Compound & Case & Theory & Remark & Result \\
\hline
amorphous SiCN:H with a hydrogen content of 21 at.% (simulation cell Si46N32C26H28) & reaction Si-H + H2O → Si-OH + H2 of one molecule with one Si-H bond, 3-bond average, typical sites & r²SCAN on r²SCAN+rVV10 geometries & barely checked against measurements; the glass is a bond-switching model; this glass's gap and easiest reactions may be those of defects; probably about 0.2 eV too low, to judge by coupled cluster on molecules; many such bonds gave no path & transition state energy ETS (referenced to the free gas and pristine glass) 1.64 eV; energy barrier relative to the most stable pre-reaction complex at the bond 1.86 eV \\
a-SiO2 slab with 4.1 surface OH per nm² & reaction [C4H7O2]* + MoCl5 → Cl* + [C4H7O2]MoCl4 at a full inhibitor layer of butanoic acid (bound by nPrCOOH + OH* → C4H7O2* + H2O; 3.4 per nm²), simulation cell cross-section 1.45 nm² & HSE06-D3(BJ)//r²SCAN+rVV10 & not checked against measurements; an unconfirmed saddle; one patch of a glass that a learned potential made; the slab has a lower form & apparent barrier (transition state vs. separated reactants) 0.73 eV; reaction barrier from the adsorbed state 2.05 eV \\
amorphous Al2O3 with 7.2 OH per nm² & reaction O-H* + Mo(NtBu)2(NMe2)2 → O-Mo(NtBu)2(NMe2)* + HNMe2 (Mo(NtBu)2(NMe2)2 = bis(tert-butylimido)bis(dimethylamido)molybdenum) at a full inhibitor layer of (dimethylamino)trimethylsilane (bound by SiMe3(NMe2) + H* → SiC3H9* + C2H7N; 2.7 per nm²), 1.11 nm² cell & optB88-vdW//r²SCAN+rVV10 & not checked against measurements; one patch of a glass that a learned potential made; the slab has a lower form & apparent barrier (transition state vs. separated reactants) 1.63 eV; transition-state energy difference between the inhibited and uninhibited surfaces (inhibited − uninhibited, each at its best site) 2.91 eV; E(adsorbed products) − E(separated reactants) 1.04 eV; overall reaction energy, separated reactants to separated products 0.51 eV \\
W(110) (clean surface) & reaction Mo(NtBu)2(NMe2)2 → Mo(NtBu)2(NMe2)* + NMe2* (Mo(NtBu)2(NMe2)2 = bis(tert-butylimido)bis(dimethylamido)molybdenum) at a full inhibitor layer of 3-hexyne (bound by hexyne → C6H9* + ½ H2; 3.4 per nm²), simulation cell cross-section 1.48 nm² & optB88-vdW//r²SCAN+rVV10 & not checked against measurements; a higher saddle may lie on the way & apparent barrier (transition state vs. separated reactants) 3.13 eV; transition-state energy difference between the inhibited and uninhibited surfaces (inhibited − uninhibited, each at its best site) 7.92 eV \\
amorphous Si3N4 with 4.3×10¹⁴ cm⁻² NH2 and 4.3×10¹⁴ cm⁻² NH & reaction [C2H3O2]* + HfCp2Cl2 → Cl* + [C2H3O2]Hf(C5H5)2Cl (HfCp2Cl2 = dichlorobis(cyclopentadienyl)hafnium) at a full inhibitor layer of acetic acid (bound by AcOH + NH2* → C2H3O2* + NH3; 4.3 per nm²), less one molecule per cell,, simulation cell cross-section 1.16 nm² & optB88-vdW//r²SCAN+rVV10 & not checked against measurements; its edge-sharing tetrahedra may be unusually reactive; one patch of a glass that a learned potential made; the slab has a lower form & apparent barrier (transition state vs. separated reactants) 1.26 eV; reaction barrier from the adsorbed state 2.51 eV; E(adsorbed products) − E(separated reactants) -0.72 eV; overall reaction energy, separated reactants to separated products 0.34 eV \\
bare Ru(0001) & reaction Ru(acac)2(CO)2 → Ru(acac)2(CO)* + CO* (Ru(acac)2(CO)2 = bis(acetylacetonato)dicarbonylruthenium), 1.57 nm² cell & RPBE//r²SCAN+rVV10 & r2SCAN+rVV10 missed its lab check on barriers & apparent barrier (transition state vs. separated reactants) 0.60 eV \\
TiN (100), bare & reaction [C2H5O]* + Ru(PhEt)(Et-chd) → [C2H5O]Ru(PhEt)* + Et-chd (Ru(PhEt)(Et-chd) = (1-ethyl-1,4-cyclohexadiene)(ethylbenzene)ruthenium) at a full inhibitor layer of ethanol (bound by EtOH → C2H5O* + ½ H2; 6.7 per nm²), less one molecule per cell,, simulation cell cross-section 1.78 nm² & rev-vdW-DF2//r²SCAN+rVV10 & not checked against measurements; from a constrained structure, not a true saddle & apparent barrier (transition state vs. separated reactants) 3.63 eV \\
a-HfO2 slab with 6.7 surface OH per nm² & reaction O-[C5H13O2Si]* + Hf(OtBu)4 → O-Hf(OtBu)3* + [C5H13O2Si]OtBu* (Hf(OtBu)4 = tetrakis(tert-butoxo)hafnium) at a full inhibitor layer of trimethoxy(propyl)silane (bound by Si(nPr)(OMe)3 + H* → SiC5H13O2* + CH4O; 2.5 per nm²), simulation cell cross-section 1.19 nm² & optB88-vdW//r²SCAN+rVV10 & not checked against measurements; a higher saddle may lie on the way; an unconfirmed saddle; one patch of a glass that a learned potential made & apparent barrier (transition state vs. separated reactants) 1.90 eV \\
amorphous SiCN:H with a hydrogen content of 39 at.% (simulation cell Si36N22C28H54) & reaction Si-N + HBr → Si-Br + H-N of one molecule with one Si-N bond, at an individual 1.76 Å Si–N linkage chosen for a low-lying transition state, target Si bearing 1 H, 1 N and 2 C, departing N shared by 3 Si at 112° and 128° to that linkage & rev-vdW-DF2 on r²SCAN+rVV10 geometries & barely checked against measurements; the glass is a bond-switching model; probably about 0.2 eV too low, to judge by coupled cluster on molecules; a higher saddle may lie on the way & transition state energy ETS (referenced to the free gas and pristine glass) 0.15 eV \\
hydroxylated m-ZrO2(-111) with 4.5 × 10¹⁴ bridging OH/cm² & reaction [C4H8O]H* + Ru(EtCp)2 → [C4H8O]Ru(EtCp)* + EtCpH (Ru(EtCp)2 = bis(ethylcyclopentadienyl)ruthenium) at a full inhibitor layer of butanal (bound by butanal + H* → C4H9O*; 3.0 per nm²), simulation cell cross-section 1.33 nm² & r²SCAN+rVV10 & not checked against measurements; from a constrained structure, not a true saddle & apparent barrier (transition state vs. separated reactants) 1.32 eV; reaction barrier from the adsorbed state 2.05 eV \\
a-Si2N2O surface with 1.7 NH2 nm⁻², 3.4 OH nm⁻² and 3.4 NH nm⁻² & reaction O-H* + GeCl4 → O-GeCl3* + HCl, simulation cell cross-section 1.18 nm² & optB88-vdW//r²SCAN+rVV10 & r2SCAN+rVV10 missed its lab check on barriers; its edge-sharing tetrahedra may be unusually reactive; one patch of a glass that a learned potential made; the slab has a lower form & apparent barrier (transition state vs. separated reactants) -0.06 eV \\
a-Ta2O5 slab with 4.7 surface OH per nm² & reaction O-H* + HfCpCl3 → O-Hf(C5H5)Cl2* + HCl (HfCpCl3 = trichloro(cyclopentadienyl)hafnium), simulation cell cross-section 1.27 nm² & optB88-vdW//r²SCAN+rVV10 & r2SCAN+rVV10 missed its lab check on barriers; one patch of a glass that a learned potential made; other bonds change too; the slab has a lower form & apparent barrier (transition state vs. separated reactants) -1.14 eV \\
hydrogenated amorphous silicon carbide (SiC:H) with 42% H (modelled as Si40C44H60) & reaction Si-H + NH3 → Si-NH2 + H2 of one molecule with one Si-H bond, at one 1.48 Å bond picked as typical, with the attacked Si bonded to 1 H, 1 C and 2 Si, and the leaving H to 1 Si & r²SCAN+rVV10 & barely checked against measurements; the glass is a bond-switching model; probably about 0.2 eV too low, to judge by coupled cluster on molecules; a higher saddle may lie on the way & transition state energy ETS (referenced to the free gas and pristine glass) 2.23 eV; energy barrier relative to the most stable pre-reaction complex at the bond 2.45 eV \\
Mo(110) (clean surface) & reaction MoCl5 → MoCl4* + Cl* at a full inhibitor layer of 3-hexyne (bound by hexyne → C6H9* + ½ H2; 3.3 per nm²), simulation cell cross-section 1.54 nm² & r²SCAN+rVV10 & not checked against measurements; the top may be a constrained point on the way into the layer & apparent barrier (transition state vs. separated reactants) -1.22 eV \\
carbon-doped oxide (SiCOH) with two CH3 for every three Si (amorphous Si27C18O45H54 model) & reaction Si-O + HBr → Si-Br + H-O of one molecule with one Si-O bond, attack at the Si of one SiO3C1 unit, 1.65 Å bond picked for low saddle-point energy, leaving O shared by 2 Si with a bridging angle of 127° & PBE0-D3(BJ) on r²SCAN+rVV10 geometries & barely checked against measurements; the glass is a bond-switching model; probably about 0.2 eV too low, to judge by coupled cluster on molecules & transition state energy ETS (referenced to the free gas and pristine glass) 0.70 eV; energy barrier relative to the most stable pre-reaction complex at the bond 0.84 eV \\
bare Cu(111) & reaction Ru(EtCp)2 → C14H17Ru* + H* (by C-H scission; Ru(EtCp)2 = bis(ethylcyclopentadienyl)ruthenium) at a full inhibitor layer of ethanol (bound by EtOH → C2H5O* + ½ H2; 4.7 per nm²), 1.48 nm² cell & rev-vdW-DF2//r²SCAN+rVV10 & not checked against measurements; an unconfirmed saddle; the inhibitors move aside, over an unknown barrier & apparent barrier (transition state vs. separated reactants) 1.29 eV; reaction barrier from the adsorbed state 1.79 eV; transition-state energy difference between the inhibited and uninhibited surfaces (inhibited − uninhibited, each at its best site) 0.95 eV \\
glassy HfSiO4 & reaction Hf-O + H2O → Hf-OH + H-O of one molecule with one Hf-O bond, lowest among the bonds of this kind examined & r²SCAN+rVV10 & barely checked against measurements; a learned potential made the glass; probably about 0.2 eV too low, to judge by coupled cluster on molecules; the search is unsure in glasses with a metal; the molecule may have easier ways to react; the attacked bond doesn't fully break & transition state energy ETS (referenced to the free gas and pristine glass) -0.79 eV \\
amorphous Si-O-C network in which 9% of the atoms are C and none are H (model stoichiometry Si42C10O64) & reaction Si-O + HF → Si-F + H-O of one molecule with one Si-O bond, one typical bond, r = 1.6 Å, θ(Si–O–Si) = 131°, nearest neighbors of attacked Si: 3 O and 1 C, of leaving O: 2 Si & r²SCAN on r²SCAN+rVV10 geometries & barely checked against measurements; the glass is a bond-switching model; probably about 0.2 eV too low, to judge by coupled cluster on molecules; the attacked bond doesn't fully break; a higher saddle may lie on the way & transition state energy ETS (referenced to the free gas and pristine glass) 1.25 eV; energy barrier relative to the most stable pre-reaction complex at the bond 1.54 eV \\
otherwise H-passivated 4H-SiC(0001) & reaction SiCl3CH3(g) → SiCl2CH3* + Cl* (dissociative adsorption) at two neighbouring top atoms (bare Si and bare Si), periodic surface cell, 0.98 nm² & RPBE//r²SCAN+rVV10 & r2SCAN+rVV10 missed its lab check on barriers; a spin crossing wasn't calculated; its electronic state is in doubt & apparent activation energy (TS relative to the separated reactants) 0.69 eV \\
hydrogenated amorphous silicon nitride (SiN:H) with 20% H (modelled as Si44N62H26) & reaction Si-H + CH3OH → Si-OCH3 + H2 of one molecule with one Si-H bond, at one 1.49 Å bond picked for a low product, with the attacked Si bonded to 1 H and 3 N, and the leaving H to 1 Si & rev-vdW-DF2 on r²SCAN+rVV10 geometries & barely checked against measurements; the glass is a bond-switching model; probably about 0.2 eV too low, to judge by coupled cluster on molecules & transition state energy ETS (referenced to the free gas and pristine glass) 1.36 eV; energy barrier relative to the most stable pre-reaction complex at the bond 2.06 eV \\